Simulation summary

According to r2SCAN+D4, a Si$_{C}$ center in a sheet of LiCN$_4$H$_2$O (1 out of 4) has a computed largest energy gap near the Fermi level of 3.451 eV and a computed HOMO-LUMO energy gap ΔE$_{HL}$ of 3.451 eV. According to SevenNet-0 (machine-learned potential), Al$_7$Ag$_2$ (P$\bar{3}$1m) has a cell volume per atom of 16.7 Å³/atom. At the HSE06 level, the (100) surface of ZnCu$_2$Sr$_2$O$_2$Se$_2$ (I4/mmm) (slab thickness = 6.0 Å) shows an average nearest-neighbor distance of 2.298 Å, a distance between the top and bottom atomic planes of the slab of 4.533 Å and a separation of the closest pair of atoms of 2.006 Å. At the HSE06 level, CoGdSi$_3$ (Fmm2) shows a computed band gap of 0.00 eV. According to TASK, the (110) surface of CdBa (Pm$\bar{3}$m) (slab thickness = 14.7 Å) has a density of electronic states g(E) within roughly 0.2 eV on either side of the Fermi level of 0.777 states/eV per atom. According to HSE06, a Cd$_{Al}$ center (site 1 of 2) in AlGa$_2$P$_3$ (Pm) (1 out of 4) has a computed largest energy gap near the Fermi level of 1.914 eV and a computed HOMO-LUMO energy gap ΔE$_{HL}$ of 0.000 eV. According to LDA, Zn$_2$HgTe$_3$ (C2) has a computed largest energy gap near the Fermi level of 0.502 eV and a computed HOMO-LUMO energy gap ΔE$_{HL}$ of 0.502 eV. At the r2SCAN level, a neutral Cr$_{Mo}$ center in CrMo$_3$Hf$_2$ (R$\bar{3}$m) (24 atoms per supercell) shows an average displacement of first-nearest-neighbor atoms away from the defect site of -0.045 Å and a greatest distance moved by any host atom of 0.051 Å. At the r2SCAN level, a Hf$_{W}$ center in scheelite WSrO$_4$ (x_Hf = 12.5%) shows a total spin magnetic moment of the cell of 2 μB and a largest local spin magnetic moment μ$_{spin}$ of 0.403 μB. According to r2SCAN, a Zr$_{Hf}$ center in Co$_4$Hf$_2$ScSi$_4$ (C2/m) (1 out of 6) has a density of electronic states g(E) within roughly 0.4 eV on either side of the Fermi level of 0.599 states/eV per atom. According to r2SCAN, Cd substituting for Al in In3AlAsSb3 (Pmm2) (1 in 4) has a computed largest energy gap near the Fermi level of 0.265 eV and a computed HOMO-LUMO energy gap ΔE$_{HL}$ of 0.000 eV. According to HSE06, Pb substituting for Ti in Ti2Nb2C3N (R-3m) (1 in 8) has a density of electronic states g(E) within roughly 0.4 eV on either side of the Fermi level of 0.286 states/eV per atom. According to r2SCAN, NbRu2Ni (P4/mmm) has a lattice parameter a of 3.836 Å and a unit cell dimension c of 3.722 Å. According to r2SCAN, the (100) surface of CsCuS (Cmcm) (10.5 Å film) has an ionization potential (IP) of 1.97 eV. According to LDA, MgBaGe (P4/nmm) has a density of electronic states g(E) within roughly 0.4 eV on either side of the Fermi level of 0.191 states/eV per atom. According to PBEsol, the (010) surface of AlMnB (C2/m) (slab thickness = 8.7 Å) has a workfunction of 4.53 eV. According to r2SCAN+D4, ordered Al$_{0.25}$Ga$_{0.75}$P$_{0.5}$As$_{0.5}$ (P$\bar{1}$) has a computed band gap of 0.70 eV. At the r2SCAN level, the (001) surface of K4InBr5 (I4/m) (6.5 Å film) shows an ionization potential (IP) of 5.26 eV. According to AM05, a Sb$_{S}$ center in ordered CuAlS$_{0.5}$Te$_{1.5}$ (C2) (1 out of 4) has a computed largest energy gap near the Fermi level of 0.758 eV and a computed HOMO-LUMO energy gap ΔE$_{HL}$ of 0.000 eV. According to r2SCAN, a Cd$_{Ag}$ center (site 3 of 3) in CuAg (R$\bar{3}$m) (x_Cd = 6.67%) has a lattice parameter a of 2.780 Å, a unit cell dimension c of 65.74 Å, an average distance from the dopant site to its 12 nearest neighbors of 2.875 Å and a relative change in volume per atom of 0.633 %. At the HSE06 level, Ga$_2$In$_2$BAs$_5$ (Cm) shows a computed largest energy gap near the Fermi level of 0.780 eV and a computed HOMO-LUMO energy gap ΔE$_{HL}$ of 0.780 eV. According to r2SCAN+rVV10, a Mg$_{Zn}$ center in NiZnLaGe$_2$ (I$\bar{4}$m2) (1 out of 5) has a density of electronic states g(E) within roughly 0.4 eV on either side of the Fermi level of 0.310 states/eV per atom. At the PBEsol level, Y2Sc2AlN5 (C2/m) shows a lowest Γ-point phonon frequency excluding acoustic modes (imaginary reported as negative) of -135.9 cm^-1. At the PBEsol level, a Cl$_{Br}$ center (next to 1 Fe) in FeCs$_3$Br$_5$ (I4/mcm) (1 out of 20) shows an energy of substitution of -0.30 eV.